At the r²SCAN level, Mn2FeGeN (space group P4/mmm) shows an intensity reflection coefficient at 450 nm of 49 %, an intensity reflection coefficient at 550 nm of 52 %, an intensity reflection coefficient at 633 nm of 54 % and an intensity reflection coefficient at 650 nm of 55 %.
According to r²SCAN shifted to the HSE06 gap+SOC, CsKIn<sub>2</sub>I<sub>8</sub> (space group R-3) has an optical absorption edge at 1 μm⁻¹ (direct transitions only) of 3.22 eV, a calculated absorption onset relative to the band gap of 0.04 eV, an optical absorption edge at 10 μm⁻¹ (direct transitions only) of 3.57 eV, an α<sub>direct</sub> at λ = 589 nm of 0.00 per μm and a maximum theoretical PV efficiency for a 0.5-micrometer-thick absorber (direct absorption only) of 2.7 %.
According to r²SCAN, Ba2Au3Al4Ge (space group P-4m2) has an electronic DOS at the Fermi energy of 0.52 per eV per atom.
At the r²SCAN+rVV10 level, TlPrTe<sub>2</sub> (space group R-3m) shows an elastic constant C<sub>11</sub> of 59.9 GPa, an elastic constant C<sub>12</sub> of 16.3 GPa, an elastic constant C<sub>13</sub> of 24.5 GPa, an elastic constant C<sub>33</sub> of 51.9 GPa, an elastic constant C<sub>44</sub> of 28.7 GPa and an elastic constant C<sub>14</sub> of 12.8 GPa.
At the r²SCAN level, Sr<sub>2</sub>UNpN<sub>6</sub> (space group C2/m) shows a 6d orbital population per U atom (occupied states) of 2.2, an occupied U 6d band center relative to the Fermi level of -3.08 eV, a 5f orbital population per U atom (occupied states) of 2.8, an occupied U 5f band center relative to the Fermi level of -1.50 eV, a 6d orbital population per Np atom (occupied states) of 2.2 and an occupied Np 6d band center relative to the Fermi level of -3.28 eV.
At the r²SCAN+rVV10 level, Ag<sub>2</sub>GeTe<sub>3</sub> (space group Imm2) shows a 4d orbital population per Ag atom (occupied states) of 9.9, an occupied Ag 4d band center relative to the Fermi level of -4.19 eV, a 4s orbital population per Ge atom (occupied states) of 1.5, an occupied Ge 4s band center relative to the Fermi level of -9.47 eV, a 4p orbital population per Ge atom (occupied states) of 2.4 and a 5s orbital population per Te atom (occupied states) of 1.8.
According to r²SCAN, Ti<sub>2</sub>AlSi<sub>2</sub> (space group P4/mbm) has a ⟨q<sub>Bader</sub>⟩(Ti) of 1.23 e, a ⟨q<sub>Bader</sub>⟩(Al) of 1.43 e and a ⟨q<sub>Bader</sub>⟩(Si) of -1.94 e.
According to r²SCAN, Mg5InAl2 (space group I4/mcm) has an unscreened Drude plasma energy of 5.51 eV, a minimum Drude plasma frequency over polarization directions of 5.44 eV, a lowest-energy plasmon of 12.06 eV, a −ε<sub>1</sub>/ε<sub>2</sub> at 633 nm of 1.5, a percentage of solar radiation absorbed by an opaque slab of 17 % and a luminous transmittance of a 10 nm thick film of 17 %.
According to r²SCAN, Y2Nb3Ge4 (space group P21/c) has an Y 4d projected DOS at the Fermi level (states/eV per Y atom) of 0.46, a Nb 4d projected DOS at the Fermi level (states/eV per Nb atom) of 0.88, a Ge 4s projected DOS at the Fermi level (states/eV per Ge atom) of 0.007 and a Ge 4p projected DOS at the Fermi level (states/eV per Ge atom) of 0.12.
According to r²SCAN+rVV10, In<sub>2</sub>Bi (space group P6<sub>3</sub>/mmc) has an intensity reflection coefficient at 450 nm of 79 %, an intensity reflection coefficient at 550 nm of 77 %, an intensity reflection coefficient at 633 nm of 74 % and an intensity reflection coefficient at 650 nm of 74 %.
According to r²SCAN+U, Mg<sub>2</sub>MnHfO<sub>6</sub> (space group R3) has a V<sub>zz</sub> at the Mn nucleus of -0.031 ×10²¹ V/m², an EFG asymmetry parameter η at the Mn site of 0.00, an abs(C<sub>Q</sub>) for Mn of 0.250 MHz, a highest ν<sub>NQR</sub>(Mn) of 0.075 MHz, a V<sub>zz</sub> at the Hf nucleus of 5.38 ×10²¹ V/m² and an EFG asymmetry parameter η at the Hf site of 0.00.
According to r²SCAN, V<sub>2</sub>Fe<sub>2</sub>Co (space group Cmcm) has a V<sub>zz</sub> at the Co nucleus of -1.21 ×10²¹ V/m², an EFG asymmetry parameter η at the Co site of 0.55, an abs(C<sub>Q</sub>) for Co of 12.3 MHz and a highest ν<sub>NQR</sub>(Co) of 2.55 MHz.
At the r²SCAN level, Ta<sub>6</sub>CrRh (space group I4/mmm) shows a ⟨q<sub>Bader</sub>⟩(Ta) of 0.28 e, a ⟨q<sub>Bader</sub>⟩(Cr) of -0.15 e and a ⟨q<sub>Bader</sub>⟩(Rh) of -1.55 e.
At the r²SCAN level, LaMnGa<sub>6</sub> (space group P4/mmm) shows a CIELAB lightness of 81, a CIE a* of 2, a b* value of 0.00 and a CIELAB chroma of 2.
At the r²SCAN level, BiAlV2O8 (space group P-3m1) shows a valence-band hole effective mass within the ab plane of 5.1 m₀ and a c-axis hole effective mass of 0.66 m₀.
According to r²SCAN, Rh<sub>2</sub>IrZn (space group Cm) has an E<sub>f</sub> of -0.2 eV/atom.
At the r²SCAN level, La<sub>5</sub>Y<sub>11</sub>O<sub>24</sub> (space group P1) shows an elastic constant C<sub>11</sub> of 207 GPa, an elastic constant C<sub>12</sub> of 98.3 GPa, an elastic constant C<sub>13</sub> of 96.8 GPa, an elastic constant C<sub>22</sub> of 217 GPa, an elastic constant C<sub>23</sub> of 99.0 GPa and an elastic constant C<sub>33</sub> of 215 GPa.
According to HSE06, KLiCeBr5 (space group C2/c) has a calculated VBM–CBM gap of 4.8 eV.
At the r²SCAN level, YCoBC (space group P4/nmm) shows a largest magnetic moment from the spin density integrated over an atomic sphere of 1.27 Bohr magnetons.
According to r²SCAN, CaCuF<sub>6</sub> (space group R-3m) has a net magnetic moment μ of 0.1 Bohr magnetons per atom.
According to r²SCAN, Zr<sub>2</sub>NiSi (space group Amm2) has an imaginary part of the dielectric constant due to interband transitions at 0.5 eV of 38, an imaginary part of the dielectric constant due to interband transitions at 0.75 eV of 41, an imaginary part of the dielectric constant due to interband transitions at 1 eV of 36, an imaginary part of the dielectric constant due to interband transitions at 1.25 eV of 32, an imaginary part of the dielectric constant due to interband transitions at 1.5 eV of 28 and an imaginary part of the dielectric constant due to interband transitions at 2 eV of 20.
At the r²SCAN shifted to the HSE06 gap level, Li₂ZrGeS₄ (space group P2/m) shows a n(0) of 3.05, an ε<sub>∞</sub> of 9.33, a RI at 589 nm of 3.91, a long-wavelength birefringence of 0.717, a double refraction for 589 nm light of 1.950 and an optical absorption edge at 1 μm⁻¹ (direct transitions only) of 1.68 eV.
At the r²SCAN+rVV10 level, BaSr<sub>2</sub>As (space group R3m) shows a modulus of rigidity (G) of 8.1 GPa, an elastic modulus of 20.6 GPa, a Poisson's ratio of 0.28, a mass density of 3.30 g/cm3, a modulus of hydrostatic compression of 14.7 GPa and a universal elastic anisotropy index of 1.1.
At the r²SCAN+rVV10 shifted to the HSE06 gap level, C<sub>12</sub>H<sub>12</sub>CdN<sub>12</sub> (space group P-1) shows a n(0) of 1.68, an ε<sub>∞</sub> of 2.84, a RI at 589 nm of 1.71, a long-wavelength birefringence of 0.377, a double refraction for 589 nm light of 0.404 and an Abbe no. of 39.
At the r²SCAN level, MgSiF<sub>6</sub> (space group Fm-3m) shows an energy above the ground-state hull of 9 meV per atom, an E<sub>coh</sub> of 5.06 eV/atom and a mass density of 2.82 g/cm3.
According to r²SCAN+rVV10, Sc3Te2Se2 (space group C2/m) has a ⟨q<sub>Bader</sub>⟩(Sc) of 1.68 e, a ⟨q<sub>Bader</sub>⟩(Te) of -1.25 e and a ⟨q<sub>Bader</sub>⟩(Se) of -1.27 e.
According to r²SCAN, HfFe6Ge6-type LuV<sub>6</sub>Sn<sub>6</sub> has a Fermi-level DOS including spin-orbit effects of 0.30 per eV per atom.
At the r²SCAN level, Hf2ON2 (space group P1) shows a splitting of the top two valence bands of 0.16 eV.
According to r²SCAN+rVV10, BaAlPbH (space group P3m1) has an abs(C<sub>Q</sub>) for Al of 0.546 MHz, a highest ν<sub>NQR</sub>(Al) of 0.164 MHz, a V<sub>zz</sub> at the Pb nucleus of -21.8 ×10²¹ V/m², an EFG asymmetry parameter η at the Pb site of 0.00, a V<sub>zz</sub> at the H nucleus of 0.55 ×10²¹ V/m² and an EFG asymmetry parameter η at the H site of 0.00.
According to r²SCAN+rVV10, Cs<sub>2</sub>K<sub>2</sub>CdSb<sub>2</sub> (space group R-3m) has a cell volume per atom of 49 Å^3/atom.
According to r²SCAN+rVV10, Na2PaI8 (space group C2/m) has an electronic DOS at the Fermi energy of 0.047 per eV per atom.
At the r²SCAN level, 193Ir Mössbauer spectroscopy of ZrIrPdZn (space group I-4m2) shows an iridium isomer shift referenced to metallic iridium of 0.51 mm/s.